Task: estimate the r²SCAN result for GaAu8Sb2 [No. 12].
Answer: average net Bader charge per Au atom -0.26 e, average net Bader charge per Ga atom 0.74 e and average net Bader charge per Sb atom 0.66 e

Task: estimate the r²SCAN+U result for FeMgPb2O6 [No. 146].
Answer: average net Bader charge per Pb atom 1.89 e, average net Bader charge per Mg atom 1.76 e, average net Bader charge per Fe atom 1.91 e and average net Bader charge per O atom -1.24 e

Q: What does r²SCAN+U give for Ba2LaTi2O7 [I4/mmm]?
A: The average net Bader charge per Ba atom is 1.53 e, the average net Bader charge per La atom is 2.16 e, the average net Bader charge per Ti atom is 2.21 e and the average net Bader charge per O atom is -1.38 e.

Q: What does r²SCAN give for Fe3NbTa2 [No. 123]?
A: The average net Bader charge per Ta atom is 0.82 e, the average net Bader charge per Nb atom is 0.81 e and the average net Bader charge per Fe atom is -0.82 e.

Q: What does r²SCAN give for Pd4Ti3Si4 [No. 71]?
A: The average net Bader charge per Ti atom is 1.43 e, the average net Bader charge per Pd atom is -1.02 e and the average net Bader charge per Si atom is -0.05 e.

Q: What does r²SCAN+rVV10 give for La5CaTe6 [No. 12]?
A: The average net Bader charge per Ca atom is 1.43 e, the average net Bader charge per La atom is 1.50 e and the average net Bader charge per Te atom is -1.49 e.

Task: estimate the r²SCAN result for Zr2Fe2Ga [P4/mbm].
Answer: average net Bader charge per Zr atom 1.33 e, average net Bader charge per Fe atom -0.94 e and average net Bader charge per Ga atom -0.79 e

Q: What does r²SCAN give for Zn2LaAsN [No. 63]?
A: The average net Bader charge per La atom is 1.76 e, the average net Bader charge per Zn atom is 0.50 e, the average net Bader charge per As atom is -1.09 e and the average net Bader charge per N atom is -1.68 e.

Q: What does r²SCAN give for AuCu15Pt4 [No. 123]?
A: The average net Bader charge per Pt atom is -0.69 e, the average net Bader charge per Cu atom is 0.22 e and the average net Bader charge per Au atom is -0.57 e.

Task: estimate the r²SCAN result for HfPd8Sb2 [Immm].
Answer: average net Bader charge per Hf atom 1.86 e, average net Bader charge per Pd atom -0.37 e and average net Bader charge per Sb atom 0.55 e

Task: estimate the r²SCAN result for Cu2Pd2Hf3As4 [No. 6].
Answer: average net Bader charge per Hf atom 1.66 e, average net Bader charge per Pd atom -0.52 e, average net Bader charge per Cu atom 0.02 e and average net Bader charge per As atom -0.99 e

Q: What does r²SCAN give for La8IrPd2 [C2/m]?
A: The average net Bader charge per La atom is 0.71 e, the average net Bader charge per Ir atom is -2.03 e and the average net Bader charge per Pd atom is -1.83 e.

Q: What does r²SCAN give for GaZn4Ag3Sr2 [No. 115]?
A: The average net Bader charge per Sr atom is 1.41 e, the average net Bader charge per Ag atom is -0.68 e, the average net Bader charge per Zn atom is -0.11 e and the average net Bader charge per Ga atom is -0.35 e.

Q: What does r²SCAN give for MoErO4Cl [No. 12]?
A: The average net Bader charge per Er atom is 2.27 e, the average net Bader charge per Mo atom is 2.77 e, the average net Bader charge per O atom is -1.08 e and the average net Bader charge per Cl atom is -0.74 e.

Task: estimate the r²SCAN result for MgSc3 [No. 71].
Answer: average net Bader charge per Mg atom -1.17 e

Q: What does r²SCAN give for FeMn3Zr2 [No. 5]?
A: The average net Bader charge per Zr atom is 1.21 e, the average net Bader charge per Mn atom is -0.51 e and the average net Bader charge per Fe atom is -0.88 e.

Task: estimate the r²SCAN result for NbON [P1].
Answer: average net Bader charge per Nb atom 2.66 e, average net Bader charge per O atom -1.20 e and average net Bader charge per N atom -1.46 e

Q: What does r²SCAN give for Pd6Sr3As4P2 [No. 71]?
A: The average net Bader charge per Sr atom is 1.42 e, the average net Bader charge per Pd atom is -0.29 e, the average net Bader charge per As atom is -0.47 e and the average net Bader charge per P atom is -0.33 e.

Q: What does r²SCAN give for Pt14PdMg [No. 123]?
A: The average net Bader charge per Mg atom is 1.66 e, the average net Bader charge per Pd atom is 0.18 e and the average net Bader charge per Pt atom is -0.13 e.

Task: estimate the r²SCAN result for ZrPdAl2 [Pnma].
Answer: average net Bader charge per Zr atom 1.37 e, average net Bader charge per Pd atom -2.41 e and average net Bader charge per Al atom 0.52 e

Task: estimate the r²SCAN result for Ga2Ru3V [No. 123].
Answer: average net Bader charge per V atom 1.22 e, average net Bader charge per Ru atom -0.75 e and average net Bader charge per Ga atom 0.51 e

Task: estimate the r²SCAN result for GaTl2F5 [No. 63].
Answer: average net Bader charge per Tl atom 0.89 e, average net Bader charge per Ga atom 2.18 e and average net Bader charge per F atom -0.79 e

Task: estimate the r²SCAN result for KRb6CsO [No. 1].
Answer: average net Bader charge per Cs atom 0.30 e, average net Bader charge per Rb atom 0.36 e, average net Bader charge per K atom -0.95 e and average net Bader charge per O atom -1.53 e

Task: estimate the r²SCAN+rVV10 result for defect chalcopyrite Ga2CdTe4.
Answer: average net Bader charge per Cd atom 0.57 e, average net Bader charge per Ga atom 0.69 e and average net Bader charge per Te atom -0.49 e